Formula	Space group	Method	Result
YCu3Si2	C2/m	r2SCAN	orbital-resolved DOS at E_F for Y 4d (eV⁻¹ per Y atom) 0.39; orbital-resolved DOS at E_F for Cu 3d (eV⁻¹ per Cu atom) 0.096; orbital-resolved DOS at E_F for Si 3p (eV⁻¹ per Si atom) 0.30
NaLiIrCl6	P-31c	r2SCAN	orbital-resolved DOS at E_F for Ir 5d (eV⁻¹ per Ir atom) 1.44; orbital-resolved DOS at E_F for Cl 3p (eV⁻¹ per Cl atom) 0.20